First-principles data

At the Boltzmann equation in r2SCAN, with Al's mass set to 69.7 level, ordered Ga0.5Al0.5P [No. 115] (temperature: 300, mass of: Al, mass: 69.7) shows an average lattice thermal conductivity at 300 K (BTE, r2SCAN) with the atomic mass of one element changed of 104.90 W/(m K), a largest eigenvalue of κ_lat (r2SCAN, phonon BTE, T = 300 K, one element's mass altered) of 104.99 W/(m K), a minimum over directions of the lattice thermal conductivity κ_l at 300 K from r2SCAN Boltzmann transport with mass substitution on one element of 104.73 W/(m K), a ratio of κ_ph along the most conductive direction to that along the least conductive at 300 K with one element assigned a different mass (Boltzmann transport, r²SCAN meta-GGA) of 1.00, an isotopically pure average lattice thermal conductivity at 300 K (r2SCAN, BTE, one element's mass changed) of 110.36 W/(m K) and a mean fractional linewidth ⟨Γ/ω⟩ at T = 300 K from the phonon BTE (r2SCAN, one element assigned a different mass) of 0.62 %.